Calculated properties

interstitial O in the Ru(10-11) subsurface, the most weakly bound atom of an adsorbed layer of 4.5 O atoms/nm² (3 per cell), with the others left on the surface, most stable site 2.15 to 4.3 Å deep | rev-vdW-DF2 | maximum host displacement Δr_max due to all O atoms in the cell: 0.37 Å | lattice distortion energy of the host per cell, induced by all O atoms together: 2.14 eV
gas-phase dissociative electron attachment e⁻ + SbCl2(NEtMe) → SbCl(NEtMe) + Cl⁻ | B2GP-PLYP-D3(BJ)//ωB97X-D3(BJ) (remark: not checked against measurements) | thermodynamic energy threshold E_thr at 0 K: -0.04 eV
amorphous In-Ga oxide (In:Ga = 2:1), In atom (bonded to 6 O; 3.81 Å from the defect) at interstitial H (charge -1; as a hydroxyl; nearest metals Ga at 2.5 Å, In at 2.6 Å, In at 2.7 Å, Ga at 2.8 Å and In at 3.5 Å) | HSE06 on r2SCAN geometries (remark: such values missed their lab check, which had only other elements; a learned potential made the glass; it may ionize in a larger cell; metals trap two of the electrons, and in HSE06 such forms are almost never as stable as charge +1) | ¹¹⁵In NMR quadrupolar coupling parameter C_Q: -210 MHz
SiO₂ on the basal planes of 4H-SiC, O atom (bonded to 2 Si at 1.61 to 1.75 Å with an angle of 127°; 2.6 Å from the defect's centre; 0.8 Å into the amorphous SiO2 from the interface at the Si face (0001) of 4H-SiC) at a C vacancy (charge -2; 1.3 Å into the 4H-SiC from the interface at the Si face (0001) of 4H-SiC) in a stack | PBEsol ΔSCF on HSE06 geometries (remark: atoms' shifts narrowly missed their lab check; one small model of the interface) | O 1s CLS vs. mean BE inside defect-free a-SiO₂: -2.71 eV | ΔE_init(O 1s) relative to the mean binding energy inside defect-free a-SiO₂: -1.69 eV | core-hole screening part of the oxygen 1s XPS peak shift from the mean position inside the defect-free amorphous SiO₂ layer: -1.02 eV
hydroxyl-covered β-Ga₂O₃(010) slab with 5.8 terminal and 5.8 bridging OH per nm² of surface, F atom (in F5W; bonded to W) of the adsorbed product of the step O-H* + WF6 → O-WF5* + HF, coverage 0.73 per nm² | PBEsol ΔSCF on r2SCAN+rVV10 geometries (remark: its lab check passed, but had no case like this; the product may have lower forms; less sure, as electrons probably drifted into a level that the hole pulls down) | BE(F 1s) relative to E_vac of the surface prior to adsorption (single-line experimental calibration): 690.01 eV
3-atom indium cluster supported on β-Si₃N₄(10-10) bearing 4.5 NH₂ and 4.5 NH per square nanometre, lowest form found, unreacted with the surface | GGA-PBEsol (remark: the same calculation in r2SCAN+rVV10 missed its lab check; may include a change of the surface itself; the flat form isn't level) | adatom detachment energy (one atom, final state an isolated adatom): 1.48 eV
freestanding ZrO₂ membrane with (011) faces and 12 cation layers, derived from the centrosymmetric Pbcn polymorph, indexed on a 5.0 × 5.6 × 5.2 Å cell, bare | one-shot HSE06 on r2SCAN+rVV10 orbitals and geometries (remark: not checked against measurements; the Pbcn crystal isn't quite a minimum; it may have no barrier to the lower form; only metastable; the k-mesh can miss a band edge) | Eea averaged over the two sides: 1.59 eV
SiBCN (amorphous, 8 at% H, model formula Si₂₈B₂₄N₅₄C₈H₁₀), reaction B-C + HBr → B-Br + H-C of one molecule with one B-C bond, at one 1.65 Å bond picked as typical, with the attacked B bonded to 2 N and 1 C, and the leaving C to 3 B and 1 Si at angles of 103°, 113° and 117° to the bond | r2SCAN+rVV10 (remark: this method missed its lab check on reaction energies; the glass is a bond-switching model; this glass's gap and easiest reactions may be those of defects; the molecule splits at another bond first) | Gibbs free energy of reaction at 25 °C with each gas at 1 bar: -0.26 eV | Gibbs free energy of reaction at 400 °C with each gas at 1 bar: 0.33 eV | Gibbs free energy of reaction at 900 °C with each gas at 1 bar: 1.10 eV
antiparallel bilayer of Bi2Se3 midway between AbCaB CbAcB and AbCaB AcBaC stacking, sites lettered from the bottom, anions in capitals | rev-vdW-DF2 (remark: not checked against measurements; sensitive to the choice of valence shells) | energy relative to AbCaB CbAcB stacking: 29.07 meV per unit cell | interlayer spacing d (between the facing atomic planes): 2.898 Å
isolated Ir_ad on Pt(111) (biaxial tension, ε = 3%) | r2SCAN+rVV10 (remark: this method missed its lab check on metal adatoms; functionals disagree on its spin; the slab's magnetism may be an artefact) | E_ads (vs. isolated atom, negative = bound): -5.647 eV
CoSi₂ in Fm-3m, interstitial B, most stable site, B takes a site of Co and pushes that atom out, B next to 8 Si, host Co displaced off the lattice sites, B taken from B2H6 with release of H2 | r2SCAN meta-GGA (remark: not checked against measurements; the lowest interstitial has a host atom off its site, which may take a high barrier to reach; in the undisturbed crystal it would dissolve less, bind to vacancies much more strongly and perhaps move faster) | dissolution energy neglecting zero-point vibrations: 0.91 eV | zero-point-corrected energy of solution ΔE_sol: 0.54 eV
GaN in P6₃mc, decohesion at a (10-10) layer of interstitial oxygen atoms, wurtzite structure, 1.51 O per nm² or 1 per 4 primitive cells of the plane, neutral cell, cut between atomic planes 1.84 Å apart, with Ga and N outermost on both sides, with O on the relaxed surface after cleaving | r2SCAN meta-GGA (remark: may be a surface state) | ionisation potential of the surface with O (vacuum level minus highest occupied level): 6.13 eV
zinc-blende GaAs in F-43m, Ga antisite on the As site neighboring an As antisite on the Ga site, charge -1, spin 1/2, about C3v symmetry, nucleus: Ga with 4 As at 2.44 to 2.46 Å, 2.46 Å from the atom with the most spin, mean of 6 alike | r2SCAN on HSE06 geometries (remark: this charge is never the stable one) | net unpaired spin inside the atomic Voronoi polyhedron: 0.015 electrons
wurtzite AlN, Y dopant on an Al site neighboring a Hf dopant on an Al site, charge +1 | r2SCAN meta-GGA | Bader charge on a single N atom at 1.3 Å from the defect centre: -2.05 e | Bader charge on a single N atom at 2.0 Å from the defect centre: -2.20 e | avg. Bader charge (2 N sites, 2.7 Å from defect center): -2.27 e | Bader charge on a single Al atom at 2.8 Å from the defect centre: 2.40 e | avg. Bader charge (2 N sites, 3.1 Å from defect center): -2.18 e | Bader charge on a single N atom at 3.3 Å from the defect centre: -2.40 e
gas-phase EI fragmentation pathway Ge(GeH₃)Cl₃ + e⁻ → [GeCl₃]⁺ + GeH₃ + 2e⁻ | CCSD(T)//ωB97X-D3(BJ) (remark: not checked against measurements) | thermodynamic energy threshold E_thr at 0 K: 11.39 eV
transition state in the aqueous cleavage of the Si-O bond of Si(C2H5)(CH3)2-OSiH3 (a cluster model of a silylated oxide or low-k film) by HF, 3 further explicit waters, etchant at 1 mol/L, direct path with no adduct; at this point: Si-F forms, Si-O breaks and 4 H transfers | B3LYP-D4/C-PCM | Si-O bond distance (bond to the leaving group): 1.900 Å | imaginary frequency (absolute value): 452 cm⁻¹ | length of the partially formed Si-F bond: 1.898 Å | angle θ between the incipient bond and the bond to the leaving group (LG): 171 degrees
amorphous In2O3, O atom (bonded to 3 In; to 4 In without the defect; 3.40 Å from the defect) at an O vacancy (charge 0; the missing O was bonded to 3 In; nearest metals In at 1.8 Å, In at 2.0 Å, In at 2.6 Å, In at 3.5 Å and In at 3.8 Å) | HSE06 on r2SCAN geometries (remark: such values missed their lab check; a learned potential made the glass; the structure isn't a minimum in HSE06) | electric quadrupole coupling constant C_Q of the O-17 nucleus: 3.72 MHz
amorphous In-Zn oxide (In:Zn = 2:1), O atom (neighbours Zn at 1.91 Å (which has 4 O), In at 2.08 Å (6 O), In at 2.12 Å (5 O)), defect-free, quenched sample 1, 1 eV broadening, energy scale calibrated to ZnO's measured peak | r2SCAN with half a core hole (remark: such values missed their lab check; a learned potential made the glass) | O K-edge onset energy (σ = 0.25 Mb): 531.30 eV | center of gravity of the O K-edge absorption from 528 to 548 eV: 538.31 eV | O K-edge NEXAFS peak position (1st of 3): 534.2 eV | O K-edge photoabsorption peak location (no. 2 of 3): 538.4 eV | hν at O K-edge XAS peak 3 of 3: 543.3 eV
bare anatase TiO2(101), reaction Zr(NMe2)4 → Zr(NMe2)3* + NMe2* (dissociative adsorption), 1.16 nm² cell | rev-vdW-DF2//r2SCAN+rVV10 (remark: not checked against measurements) | energy of adsorption of the unreacted species (exothermic taken as negative): -3.18 eV | reaction energy relative to the separated reactants: -2.56 eV | reaction energy referenced to the separated reactants, for the most favourable site found: -3.20 eV
ClF3 adsorbed on bare Al(111), coverage 0.91 per nm², reacted: split into Cl (on Al) and 3 × F (on Al), 3 Cl-F bonds opened | r2SCAN+rVV10 (remark: this method missed its lab check) | reactive chemisorption energy, gas-phase reference (negative = exothermic): -12.90 eV
Mo in Im-3m, substitutional-interstitial Ta-N pair (Ta on the Mo site), 108-site supercell, 1.96 Å apart, sharing 4 host neighbours, N beside 5 Mo | PBEsol on rescaled r2SCAN geometries (remark: not checked against measurements) | binding energy of the complex (positive if association is favoured): -0.142 eV
HfZrO4 in Pc, Cr on Hf's site, net spin 1 μB at charge +1 and 2 μB at charge 0 | r2SCAN meta-GGA (remark: the host also self-traps holes; such energies were too low in their lab check) | E_opt (vertical), hole photoionization to the valence band from charge +1: 1.86 eV
Ru atom inserted into amorphous Y₂O₃, charge +2, mean over cells | r2SCAN meta-GGA (remark: not checked against measurements; a learned potential made the glass; may be too low, as a lower state was found; a lower path may be missing) | Em (10 Å, from lowest-energy site): 3.58 eV
TiN(001)/a-HfO₂/TiN(001) stack, O atom (bonded to 3 Hf at 1.97 to 2.28 Å; 2.5 Å from the defect's centre; 4.2 Å into the amorphous HfO2 from the electrode's outer plane) at an O vacancy (2.2 Å into the amorphous HfO2 from the electrode's outer plane) in a stack | r2SCAN ΔSCF (remark: atoms' shifts narrowly missed their lab check; one small model of the interface; the stack has a lower, rebuilt form; includes a wider rearrangement of the stack; atoms move off their sites; the oxide's binding energies are probably too high) | O 1s CEBE (zero at EF, scale calibrated to one measured line): 531.83 eV
amorphous In-Ga-Zn oxide (In:Ga:Zn = 2:1:3), In atom (bonded to 5 O; to 6 O without the defect; 3.55 Å from the defect) at interstitial H (charge -1; as a hydroxyl; nearest metals Zn at 2.5 Å, In at 2.7 Å, Zn at 2.7 Å, Zn at 2.8 Å and In at 3.1 Å) | HSE06 on r2SCAN geometries (remark: such values missed their lab check, which had only other elements; a learned potential made the glass; metals trap two of the electrons, and in HSE06 such forms are almost never as stable as charge +1; includes a lasting rearrangement of the glass; the sign means little, as η is near 1) | ¹¹⁵In NMR quadrupolar coupling parameter C_Q: -234 MHz
Al_6 on clean Si(100)-p(2×2) with buckled dimers, lowest form found, unreacted with the surface | GGA-PBEsol (remark: the same calculation in r2SCAN+rVV10 missed its lab check; the flat form isn't level) | energy cost of dividing into two surface-bound clusters with 4 and 2 atoms: -0.38 eV
C in Fd-3m, substitutional Ga impurity, charge +1, spin 1, about C3v symmetry, nucleus: C with 4 C at 1.53 to 1.54 Å, 2.35 Å from the atom with the most spin, mean of 6 alike | DD-PBE0 on HSE06 geometries (remark: probably depends on the cell's size) | A_iso(¹³C): 5.94 MHz | dipolar ¹³C hyperfine coupling constant T (A∥ = a_iso + 2T): 2.51 MHz | net unpaired spin inside the atomic Voronoi polyhedron: 0.035 electrons
transition state of the gas-phase ligand exchange WH2Cp2 + SiCl4 → WHCp2Cl + SiHCl3, singlet path | ωB97X-D3(BJ) | imaginary frequency ν‡ (absolute value): 234 cm⁻¹ | d(W–Si) of the additional bond between the reactants: 3.52 Å | Mayer bond order (MBO) of the additional W–Si bond linking the reactants: 0.13 | Hirshfeld charge of the first reactant fragment: 0.52 e
Ti-doped α-Ga₂O₃ (R-3c) with 3.12% of the Ga sites substituted (1.3×10²¹ cm⁻³), periodic array of neutral dopants, at the undoped r2SCAN lattice, a competing form, site symmetry 3 | r2SCAN meta-GGA (remark: not checked against measurements) | ΔE vs. the preferred site-symmetry-1 configuration: 0.17 eV | average Ti nearest-neighbor distance: 2.034 Å | smallest first-neighbour distance around titanium: 1.978 Å | longest first-neighbour distance around the titanium atom: 2.090 Å | shift of Ti away from its nominal lattice site: 0.02 Å | magnetic moment per impurity atom: 0.93 Bohr magnetons
Si(001)-2×1, clean, simulated with four surface dimers per cell, neutral N atom on Si's site, 1.18 nm² cell | r2SCAN+rVV10 (remark: includes a rearrangement of the surface; the dopant has lost some of that site's bonds) | average N–host bond length for N in the second atomic layer: 1.81 Å
gas-phase dissociation Ir(allyl)(CO)₂ → Ir(CO)₂ + allyl | CCSD(T)//ωB97X-D3(BJ) (remark: not checked against measurements) | energy required to break the bond at T = 0 K: 3.53 eV
HfSiO₄ in I4₁/amd, Si antisite on the Hf site neighboring a N dopant on an O site, charge 0, Cs symmetry, atom: the defect's Si, with 5 O, 1 N and 1 Si as neighbours | r2SCAN meta-GGA (remark: may depend on the cell's size and k-points) | highest single-atom vibrational wavenumber with all other atoms frozen: 459 cm⁻¹ | Einstein wavenumber along the intermediate principal axis (all other atoms fixed): 452 cm⁻¹ | lowest principal Einstein frequency of the atom with the rest of the lattice held fixed: 335 cm⁻¹